## Ba3Ge2S (Cmmm)
r2SCAN results
density: 4.79 g/cm3
energy above the convex hull of competing phases: 51 meV per atom
cohesive energy per atom: 4.04 eV/atom
DOS at EF: 0.27 per eV per atom